{"compound": "ordered PtGe0.5Si0.5(100)", "space_group": "Pmma", "system": "7.5 Å slab", "method": "PBE", "work function [eV]": 4.92}
{"compound": "BiSb3Se6", "space_group": "Cm", "system": "neutral Vac_Sb center (site 1 of 3), 30-atom supercell", "method": "r²SCAN+D3(BJ)", "theoretical largest gap near E_F [eV]": 0.383, "theoretical E_LUMO − E_HOMO [eV]": 0.000}
{"compound": "Bi3Ge2SbTe8", "space_group": "Pm", "system": "isolated sheet, thickness of 2 layers", "method": "rev-vdW-DF2", "cleavage energy E_cl [J/m^2]": 0.33}
{"compound": "Ta2O5", "space_group": "Pmmn", "method": "revPBE", "E_form [eV/atom]": -2.76, "expt.": "Ta2O5 (phase not stated): formation enthalpy = -2100 kJ/mol (298 K)"}
{"compound": "AlBN2", "space_group": "P-4m2", "system": "neutral Vac_Al center, 32-atom supercell", "method": "PBE", "net spin magnetisation per cell [Bohr magnetons]": 0.999, "largest on-site spin moment [Bohr magnetons]": 0.163}
{"compound": "niobium tungsten molybdenum sulfide NbWMo2S8", "space_group": "P3m1", "system": "Sb_Mo center (site 2 of 2), 1/6 substitution", "method": "PBE+D3(BJ)", "unit-cell parameter a [Å]": 3.232, "unit-cell edge length c [Å]": 23.94, "average bond length at the dopant site (6 nearest neighbors) [Å]": 2.586, "ΔV_atom/V_atom [%]": 2.547}
{"compound": "lanthanum platinum germanide LaPtGe", "space_group": "I4_1md", "method": "SevenNet-l3i5 (machine-learned potential)", "volume per atom [Å³/atom]": 23.4}
{"compound": "wurtzite AlN", "space_group": "P63mc", "system": "(10-10) surface, 8.1 Å film", "method": "PBEsol", "VBM depth below vacuum [eV]": 5.72, "expt.": "AlN (P63mc): ionisation energy = 9.5 eV (air-exposed epitaxial film, unchanged after sputter and anneal, synchrotron ARUPS)"}